U2V2C3 in C2/m was studied in DFT (r2SCAN), where its heat of formation equals -0.4 eV/atom.
TaNbN2 in P3m1 was studied in DFT (r2SCAN), where its heat of formation equals -1.3 eV/atom.